Computed values

| compound | symmetry | theory | remark | net moment [μB per atom] |
|---|---|---|---|---|
| rhodium indium germanide Rh3In2Ge5 | I4/mmm | r2SCAN | - | 0.0 |
| sodium metastannate (Na2SnO3) | C2/m | r²SCAN+rVV10 | - | 0.0 |
| ferric oxychloride (FeOCl) | P-3m1 | r²SCAN+rVV10 | - | 0.0 |
| cubic CaAuBi | - | r²SCAN+rVV10 | - | 0.0 |
| Naples yellow (Pb2Sb2O7) | Fd-3m | r2SCAN | - | 0.0 |
| KAlSbH | P3m1 | r²SCAN+rVV10 | - | 0.0 |
| ordered Cs0.5Rb0.5H | Fm-3m | r²SCAN+rVV10 | - | 0.0 |
| Ce2Ir5B2 | R-3m | PBE | - | 0.0 |
| calcium palladium hydride CaPd3H | Pm-3m | r2SCAN | - | 0.0 |
| LaB2N3 | C222_1 | r²SCAN+rVV10 | - | 0.0 |
| LaDySi | Pnma | r2SCAN | 4f moments left out | 0.6 |
| ThSi2-type barium digermanide | - | PBE | - | 0.0 |
| YRhSb | Pnma | r2SCAN | - | 0.0 |
| SmSc(BO3)2 | R-3 | r2SCAN | 4f moments left out | 0.0 |
| cesium nickel antimonide CsNi2Sb2 | I4/mmm | r2SCAN | - | 0.0 |
| lanthanum aluminum germanide La3Al2Ge2 | Immm | PBE | - | 0.0 |
| ScZnPO | R-3m | r2SCAN | - | 0.0 |
| lanthanum platinum silicide LaPtSi3 | I4mm | r2SCAN | - | 0.0 |
| hafnium tin sulfide HfSnS4 | P-3m1 | r²SCAN+rVV10 | - | 0.0 |
| Cs3GdO3 | C2/m | r2SCAN | - | 0.0 |
| thorium hafnium antimonide ThHf3Sb | Cmcm | r²SCAN+rVV10 | - | 0.0 |
| rubidium thallium oxide RbTlO2 | P6_3/mmc | r²SCAN+rVV10 | - | 0.0 |
| thorium ruthenium silicide ThRuSi | P4/nmm | PBE | - | 0.0 |
| ThTc2B2 | Fddd | r2SCAN | the magnetic order is undecided | 0.1 |